Computed values

gas-phase dissociation SnH3(OiPr) → SnH3 + OiPr
functional: CCSD(T)//ωB97X-D3(BJ)
remark: not checked against measurements
bond dissociation energy at 0 K: 3.45 eV

molecular O2 interstitial defect in amorphous InZnO (In/Zn = 2/1), site: beside a void, form at q = 0: triplet O2, metal bonds: none on either O, E_C − E_F = 0 eV, reference: O2(g)
functional: DD-PBE0
remark: a learned potential made the glass; not checked against measurements, and a related check on crystals missed; without dispersion; one site in one model
formation energy (charge 0): 1.55 eV
formation energy (charge -1): 0.46 eV
formation energy (charge -2): -0.03 eV

diamond cubic elemental silicon, O at an interstitial site next to Pt on a lattice site, charge -1, spin 1/2, about Cs symmetry, nucleus: Si with 4 Si at 2.32 to 2.37 Å, 3.86 Å from the atom with the most spin, mean of 2 alike
functional: r²SCAN on HSE06 geometries
remark: sensitive to the k-mesh
net spin on the atom (in its Voronoi cell): 0.024 electrons

amorphous In-Ga oxide (In:Ga = 3:1), Ga atom (bonded to 4 O at 1.83 to 1.88 Å) (the lower in coupling of 2 such), defect-free, quenched sample 2
functional: LAK on r²SCAN geometries
remark: such values missed their lab check; a learned potential made the glass
quadrupole coupling C_Q of ⁷¹Ga: 6.3 MHz

melt-quenched amorphous InGaZnO4 (quench rate 270 K/ps), O atom (bonded to 2 In, 1 Ga and 1 Zn; 3.48 Å from the defect) at an O vacancy (charge 0; the missing O was bonded to 1 In and 2 Ga; nearest metals Ga at 1.4 Å, Ga at 1.5 Å, In at 2.3 Å, In at 3.3 Å and In at 3.7 Å)
functional: HSE06 on r²SCAN geometries
remark: such values missed their lab check; a learned potential made the glass; includes a lasting rearrangement of the glass
quadrupole coupling C_Q of ¹⁷O: -2.59 MHz

single Hf atom on freestanding monolayer h-BN with a tetravacancy (one N and its three nearest neighbours missing), adsorption minimum, periodically repeated 68-atom sheet
functional: HSE06+rVV10 on r²SCAN+rVV10 geometries
highest filled level relative to the vacuum (on the atom's side): -6.46 eV
lowest empty level relative to the vacuum (on the atom's side): -5.25 eV

β-Ga2O3:Ta (C2/m, [Ta] = 6.3×10²⁰ cm⁻³, on 1.67% of Ga sites), periodically repeated neutral dopants, site with 6 O neighbors, r2SCAN lattice constants of the pristine host, no SOC
functional: TASK on r²SCAN geometries
remark: not checked against measurements
magnetic moment per dopant: 1 μB
magnetic moment on Ta: 0.78 μB
magnetic moment on Ta's neighbors: -0.07 μB

bare (0001) face of ruthenium, (cyclopentadienyl)tris(dimethylamido)hafnium adsorbed on a full inhibitor layer of butanoic acid (bound by nPrCOOH → C4H7O2* + ½ H2; 6.3 per nm²), 1.57 nm² supercell
functional: r²SCAN+rVV10
remark: not checked against measurements
molecular adsorption energy (negative if bound): -0.62 eV

gaseous TaF3Cl, name: chlorotrifluorotantalum
functional: ωB97M-V//ωB97X-D3(BJ)
remark: not checked against measurements
vertical ionization energy: 8.74 eV
adiabatic ionization energy: 7.54 eV
vertical electron affinity: 1.06 eV
adiabatic electron affinity: 2.00 eV
anion vertical detachment energy: 2.73 eV

reaction RuCp2(g) + Al(C2H5)3(g) → RuAl(s) + 2 CpH(g) + 3 C2H4(g) + 1/2 H2(g)
functional: optB88-vdW//rev-vdW-DF2
remark: this method missed its lab check, putting depositions too far uphill
electronic reaction energy: 1.42 eV
reaction free energy with each gas at 1 bar (200 °C): -1.28 eV
reaction free energy with each gas at 1 bar (300 °C): -1.79 eV
reaction free energy with each gas at 1 bar (400 °C): -2.28 eV

TiO2 (anatase, 16 f.u.) with 2 of the Ti sites occupied by B and 1 of the O sites vacant, lowest-energy arrangement identified, zero stress, space group P-1, ideal anatase setting with a ≤ b, monodomain, clamped (constant-strain) response at 0 K
functional: PBEsol
remark: the same calculation in r2SCAN+rVV10 missed its lab check
mean static permittivity: 34.8
static permittivity along a: 41.4
static permittivity along b: 39.5
static permittivity along c: 23.5

the gas-phase dissociative ionization e⁻ + SiCl3(SH) → SiCl2(SH) + Cl⁺ + 2 e⁻
functional: B2GP-PLYP-D3(BJ)//ωB97X-D3(BJ)
remark: not checked against measurements
thermochemical threshold energy at 0 K: 17.44 eV

amorphous SiO2 with 4.1 OH per nm², reaction Ru(tmm)(CO)3 → Ru(tmm)(CO)2* + CO (Ru(tmm)(CO)3 = tricarbonyl(trimethylenemethane)ruthenium) at a full inhibitor layer of trimethoxy(propyl)silane (bound by Si(nPr)(OMe)3 + H* → SiC5H13O2* + CH4O; 2.8 per nm²), less one molecule per cell,, 1.45 nm² cell, gas at 10 Pa
functional: transition-state theory on optB88-vdW//r²SCAN+rVV10
remark: not checked against measurements; an unconfirmed saddle; one patch of a glass that a learned potential made; the slab has a lower form; with estimated vibrations
Arrhenius activation energy of the reaction from the adsorbed state (250 °C): 1.80 eV
log10 of the rate constant of the reaction from the adsorbed state in s⁻¹ (250 °C): -5.4
log10 of the reverse rate constant in s⁻¹ (250 °C): 9.6
log10 of the reaction probability per collision (250 °C): -13.6

neutral Kr atom interacting with a neutral Ta atom in vacuum, b = 0 trajectory on the lowest electronic state found, as a function of relative translational energy
functional: scalar-relativistic r²SCAN
remark: not checked against measurements; lacks spin-orbit coupling, which matters here
distance of closest approach (at 1 eV): 2.341 Å
distance of closest approach (at 3 eV): 2.075 Å
distance of closest approach (at 10 eV): 1.777 Å
distance of closest approach (at 30 eV): 1.493 Å
distance of closest approach (at 100 eV): 1.187 Å

initially bare MgO(100) after substitution of 0.7 O per nm², each by 2 F, reaction O(surface) + 2 HF(g) → 2 F(surface) + H2O(g), 1.41 nm² surface cell
functional: rev-vdW-DF2//r²SCAN+rVV10
remark: not checked against measurements
mean reaction energy (from zero up to this coverage): -1.33 eV

the gas-phase dissociation IrO(OH)2 → IrO(OH) + OH
functional: CCSD(T)//ωB97X-D3(BJ)
remark: not checked against measurements
bond dissociation energy at 0 K: 2.75 eV

aminated (001) surface of monoclinic HfO2, with 3.8 bridging NH2 and 3.8 bridging OH per nm², etch step *Hf + *OH + HCl(g) + H2O(g) → *Hf-Cl + H2O(g) + H2O(g) (HCl turning OH into H2O, with H2O as the proton's relay), 1.06 nm² surface cell
functional: HSE06-D3(BJ)//r²SCAN+rVV10
remark: not checked against measurements; a barrierless path may exist; the surface is metastable, as it has a lower form
activation barrier (from the adsorbed state): 0.05 eV
transition-state energy (relative to the separated reactants): -0.77 eV

bare (110) face of molybdenum, reaction TaCl5 → TaCl4* + Cl* at a full inhibitor layer of aniline (bound by aniline → C6H6N* + ½ H2; 2.6 per nm²), 1.54 nm² slab cell, gas phase at 10 Pa
functional: transition-state theory on optB88-vdW//r²SCAN+rVV10
remark: not checked against measurements; an unconfirmed saddle; the inhibitors move aside, over an unknown barrier; with estimated vibrations
log10 of the rate constant of the reaction from the adsorbed state in s⁻¹ (400 °C): 0.2

gas-phase reaction Al(OEt)3 → AlH(OEt)2 + MeCHO
functional: ωB97M(2)//PBE0-D3(BJ)
remark: not checked against measurements; the saddle lies below the separated products
activation enthalpy at 298 K (one step): 165.7 kJ/mol

β-trisilicon tetranitride, substitutional P impurity at the Si site next to a substitutional C impurity at the Si site, charge 0, C1 symmetry, local vibrational mode: the 3rd highest of 4, mostly of atoms other than the defect's P and C, in a phonon gap
functional: r²SCAN
remark: its lab check passed, but had no case like this
isotope shift of the harmonic wavenumber (¹⁵N in place of ¹⁴N at an N 1.46 Å from the defect's C): -13.1 cm-1

gaseous Sc(vinyl)Cl2, name: dichloro(vinyl)scandium
functional: ωB97M-V without VV10//ωB97X-D3(BJ)
remark: not checked against measurements
mean static electronic polarizability: 12.6 Å³

the gas-phase reaction GaBr3 + NH3 → GaBr2(NH2) + HBr
functional: ωB97M-V//PBE0-D3(BJ)
remark: not checked against measurements
reaction enthalpy at 298 K: 68.7 kJ/mol
Gibbs energy of reaction at 298 K and 1 bar: 65 kJ/mol
Gibbs energy of reaction at 500 K and 1 bar: 62 kJ/mol
Gibbs energy of reaction at 700 K and 1 bar: 57 kJ/mol

polar o-phase (Pca21) ZrO2 (100) film with 6 layers of metal ions and vacuum on both sides, polar c direction, ε_∥ = +3% (biaxial), both faces bare
functional: r²SCAN+rVV10
remark: not checked against measurements; it may have no barrier to the lower form; only metastable
mean cation Bader charge in cation layer 1 (counted from the face with the higher vacuum level): 2.60 e
mean cation Bader charge in cation layer 2 (counted from the face with the higher vacuum level): 2.66 e
mean cation Bader charge in cation layer 3 (counted from the face with the higher vacuum level): 2.68 e
mean cation Bader charge in cation layer 4 (counted from the face with the higher vacuum level): 2.69 e
mean cation Bader charge in cation layer 5 (counted from the face with the higher vacuum level): 2.68 e
mean cation Bader charge in cation layer 6 (counted from the face with the higher vacuum level): 2.58 e

fcc Cu(111) / Al-terminated Cmmm Al2Ti(001) junction, written bottom/top, 18:4 surface unit cells matched, mismatch strain up to 2.5%, each crystal twisted by 2° from the previous one (close-packed rows)
functional: r²SCAN
remark: this method missed its lab check; an idealized interface
work of adhesion (between the lower Cu and the upper Al2Ti): 2.95 J/m²

bare cubic TaN(100), distorted versus amorphous SiO2 with 4.1 OH per nm², initial uptake of methoxo(methyl)bis(methylcyclopentadienyl)hafnium with no inhibitor, partial pressure of the precursor: 10 Pa
functional: transition-state theory on rev-vdW-DF2//r²SCAN+rVV10 (no better than guessing on published processes)
remark: this method missed its lab check on sticking probabilities; first steps on ideal surfaces, not a film's selectivity; one patch of a glass that a learned potential made; the reference surface relaxed to a lower form; the slab has a lower form; this approach missed its lab check on selectivity; uptake on TaN(100) may be too high
log10 of the uptake rate on TaN(100) over that on SiO2 (150 °C): 0.1

gaseous RuH(CO)2⁻, anion of: dicarbonylhydridoruthenium
functional: ωB97M-V//ωB97X-D3(BJ)
ground-state spin multiplicity: 1

one Sr atom on free-standing monolayer h-BN with a four-atom hole (one N and its three neighbours) whose 6 rim atoms are replaced by O
functional: rev-vdW-DF2 on r²SCAN+rVV10 geometries
remark: the same calculation in r2SCAN+rVV10 missed its lab check
binding energy (at its deepest site, against the free atom, positive if bound): 1.28 eV
energy relative to an adatom on the pristine sheet (at its deepest site): -1.05 eV

boundary diffusion of O in fcc Cu along the Σ11 (113)[1-10] symmetric tilt boundary
functional: PBEsol
remark: the same calculation in r2SCAN missed its lab check
migration barrier of the interstitial O (along [1-10]): 0.76 eV
migration barrier of the interstitial O (along [33-2]): 0.95 eV

tetragonal Pt5AgP [P4/mmm, no. 123], crystal structure from r2SCAN
functional: r²SCAN
remark: the lattice has imaginary phonons at 295 K in one or more functionals
product ρλ of resistivity and mean free path (constant mean free path, along a): 9.05 ×10⁻¹⁶ Ω m²
product ρλ of resistivity and mean free path (constant mean free path, along c): 8.92 ×10⁻¹⁶ Ω m²
product ρλ of resistivity and mean free path (constant mean free path, from the conductivity's mean over directions): 9.01 ×10⁻¹⁶ Ω m²

Al at the Σ5 (001) twist grain boundary in fcc Rh, substituting for Rh, 1.38 solute atoms per nm²
functional: r²SCAN
shortest Al-Rh distance: 2.43 Å
Bader charge of the Al solute: 2.08 e
expansion normal to the boundary, relative to the clean one: -0.01 Å

solid In(CH2SiMe3)3 (CH2SiMe3 has SMILES C[Si](C)(C)[CH2-]), molecular crystal, SG P-1, 2 f.u./primitive cell
functional: rev-vdW-DF2
mean In-C bond length: 2.208 Å
shortest intermolecular H-H contact: 2.13 Å
shortest intermolecular C-H contact: 2.87 Å
shortest intermolecular Si-H contact: 3.50 Å
shortest intermolecular In-In contact: 3.40 Å

amorphous indium zinc oxide (1:1 In:Zn) with one O replaced by Cl, O site with O–In bonds of 2.08, 2.12 and 2.15 Å before defect formation, ε_F at the CBM, μ = ½E(Cl2) and ½E(O2)
functional: HSE06
remark: a learned potential made the glass; not checked against measurements; one site in one model; may include the glass's own relaxation; includes a lasting rearrangement of the glass
formation energy (charge +1): 1.30 eV